Formula; Symmetry; Case; experiment; Functional; Remark; Result
SrCa2Zn3; P4/mmm; -; -; DFT-HSE06; -; density of states within about 0.2 eV of the Fermi level 0.655 states/eV per atom
Ru5CoAl6; P4/mmm; -; -; DFT-PBEsol; -; "resistivity from phonons at 300 K (in the basal plane) 8.287 μΩ cm; resistivity from phonons at 300 K (along c) 14.94 μΩ cm; electron-phonon coupling constant λ 0.328; electrons' mean free path at 300 K 8.189 nm"
Pt4GeSi; P4mm; -; -; PET-OMat-S (machine-learned potential); -; volume 16 Å³/atom
HfSSe; P3m1; under 1.5 GPa pressure; -; PET-OMAD-S+D3(BJ) (machine-learned potential); -; lowest optical phonon at the zone centre (negative if imaginary) 31.96 cm⁻¹
Zn2HgPI3; Pm; -; -; DFT-r2SCAN; -; "density 5.269 g/cm³; mean distance to the nearest neighbour 2.496 Å; lattice constant a 7.056 Å; lattice constant b 4.390 Å; lattice constant c 7.561 Å; β of the conventional cell 90.67 °"
SnSi7; R3m; under biaxial strain of -2% in the (0001) plane; -; DFT-r2SCAN; -; strain normal to the (0001) plane 0.957 %
BaHBrCl; Pm; under 4 GPa pressure; -; HISS+SOC; without LO-TO splitting; top optical phonon 4471 cm-1
PdPbF6; R-3; -; -; evGW0@r2SCAN; -; theoretical band gap 5.0 eV
PdZn; C2/m; -; -; DFT-PBEsol; -; lowest optical phonon at the zone centre (negative if imaginary) 73.12 cm⁻¹
BaAl2B2O7; R32; -; -; DFT-r2SCAN; -; volume 14 Å³/atom
CaSnS2; P4/nmm; input structure in space group P21/m; -; DFT-r2SCAN; -; energy of formation -1.4 eV/atom
Pt4S3Se5; P3m1; +3% biaxial strain in the (0001) plane; -; HSE06+D3(BJ); -; "density of states within about 0.4 eV of the Fermi level 0.173 states/eV per atom; energy relative to the unstrained cell 24.00 meV/atom; mean in-plane stress, positive in tension 6.966 GPa"
Zr2ZnC; R-3m; -; -; DFT-HSE06; doubtful: it includes the strain energy of another functional's geometry; energy of formation -0.7 eV/atom
Pd2Au; I4/mmm; -; -; AM05; -; theoretical band gap 0.0 eV
YGdAl4; F-43m; -; -; AM05+U; -; volume 20 Å³/atom
La2InGa; P4/mmm; -; -; r2SCAN+D3(BJ); -; energy of formation -0.6 eV/atom
γ-TiCu; -; under biaxial strain of -2.4% in the (100) plane; -; r2SCAN+D3(BJ)-ATM; -; theoretical band gap 0.0 eV
MgSc3Pd2; P4/mmm; -; -; optB88-vdW; -; density of states within about 0.2 eV of the Fermi level 0.842 states/eV per atom
MoNiSi2; P4/nmm; -; -; DFT (LDA); -; theoretical band gap 0.0 eV
Sr4AsBiO; I4mm; -; -; DFT-r2SCAN; -; energy of formation -1.8 eV/atom
Zr2GaN; P6_3/mmc; cell parameters taken from Ti2GaN; -; DFT-PBEsol; -; phonon-limited resistivity at 300 K 18 μΩ cm
rhombohedral lanthanum gallate; R-3c; -; -; r2SCAN+D3(BJ); without LO-TO splitting; top optical phonon 731 cm-1
MoVW2; F-43m; -; -; rSCAN; -; energy of formation -0.1 eV/atom
ScAgCd2; Fm-3m; under biaxial strain of +0.8% in the (111) plane; -; TM; -; volume 20 Å³/atom
VW; Fd-3m; -; -; PET-OMAD-S (machine-learned potential); -; "shear modulus (Hill average) 64.48 GPa; Young's modulus (Hill average) 176.9 GPa; elastic constant C11 327.4 GPa; elastic constant C12 182.2 GPa; elastic constant C44 59.56 GPa; Poisson's ratio (Hill average) 0.372"
ZrAuZn4; P6/mmm; +1.6% biaxial strain in the (11-20) plane, other dimensions held; -; DFT-PBEsol; without LO-TO splitting; top optical phonon 219 cm-1
MnNbAl; P6_3/mmc; -; -; DFT-r2SCAN; -; energy of formation -0.3 eV/atom
Y2GeO5; Cmc21; +2% biaxial strain in the (001) plane, other dimensions held; unstrained Y2GeO5 (phase not stated): refractive index = 1.848; DFT-r2SCAN; -; "lowest optical phonon at the zone centre (negative if imaginary) 86.02 cm⁻¹; mean electronic relative permittivity 3.676; long-wavelength refractive index (mean over directions) 1.917"
PtNiCuAl3; P3m1; uniaxial strain ∥ [1-100]: +2.4%, transverse dimensions constant; -; DFT-HSE06; -; "density of states within about 0.2 eV of the Fermi level 0.191 states/eV per atom; uniaxial stress, positive in tension 6.106 GPa"
TiSe (titanium monoselenide); P-6m2; -; -; DFT-HSE06; -; highest zone-centre vibration of the computed cell 318.0 cm⁻¹
Hf4PbGeAs6; I-42m; -; -; LAK; -; density of states within about 0.4 eV of the Fermi level 0.388 states/eV per atom
LaCu4Zn2; I4/mmm; -; -; DFT-r2SCAN; -; "density 8.113 g/cm³; mean distance to the nearest neighbour 2.536 Å; lattice constant a 6.487 Å; lattice constant c 5.095 Å; mean distance from the Cu site to its 11 nearest neighbours 2.747 Å"